r2SCAN predicts that Ge3 Hf1 La2 Rh4 (space group P-4m2) has a lattice constant a of 4.203 Å, a lattice constant c of 10.86 Å, a density of 9.398 g/cm³ and a mean distance to the nearest neighbour of 2.670 Å.
r2SCAN gives MoRh8 (space group I4/mmm) a lattice constant a of 8.106 Å, a lattice constant c of 3.817 Å, a density of 12.17 g/cm³ and a mean distance to the nearest neighbour of 2.664 Å.
r2SCAN gives Bi1 Hg3 I3 (space group Pm) (under uniaxial strain of -4.5% in the [010] direction) a lattice constant a of 7.693 Å, a lattice constant b of 4.905 Å, a lattice constant c of 7.731 Å, a density of 6.977 g/cm³, a mean distance to the nearest neighbour of 2.843 Å and a shortest distance from Hg to its first shell of neighbours of 2.763 Å.
r2SCAN predicts that Ca1 O8 Pd4 (space group R-3m) (-1.5% isotropic strain within the (0001) plane) has a lattice constant a of 6.096 Å, a lattice constant c of 16.91 Å, a density of 5.436 g/cm³, a mean distance to the nearest neighbour of 2.058 Å, a shortest distance from O to its first shell of neighbours of 2.014 Å and a longest distance from O to its first shell of neighbours of 2.158 Å.
rev-vdW-DF2 gives HfVSn2S8 (space group P3m1) (+1% biaxial strain in the (0001) plane) a lattice constant a of 3.615 Å, a lattice constant c of 22.92 Å, a density of 4.631 g/cm³, a mean distance to the nearest neighbour of 2.534 Å, a shortest distance from Hf to its first shell of neighbours of 2.543 Å and a longest distance from Hf to its first shell of neighbours of 2.543 Å.
r2SCAN gives F5 Sn1 V1 (space group Immm) (AFM, alternating (001) planes) a lattice constant a of 3.911 Å, a lattice constant b of 6.898 Å, a lattice constant c of 8.439 Å, a density of 3.861 g/cm³ and a mean distance to the nearest neighbour of 1.991 Å.
PBEsol predicts that Fe3 Pd3 Pt2 (space group P-4m2) (+4.5% isotropic strain within the (001) plane) has a lattice constant a of 3.963 Å, a lattice constant c of 7.176 Å, a density of 12.92 g/cm³, a mean distance to the nearest neighbour of 2.657 Å, a shortest distance from Pd to its first shell of neighbours of 2.641 Å and a longest distance from Pd to its first shell of neighbours of 2.802 Å.
HSE06 gives LaYbH2O4 (space group Pm) (-0.8% biaxial strain in the (100) plane) a lattice constant a of 4.355 Å, a lattice constant b of 3.689 Å, a lattice constant c of 6.098 Å, a density of 6.743 g/cm³, a mean distance to the nearest neighbour of 1.619 Å and a shortest distance from Yb to its first shell of neighbours of 2.235 Å.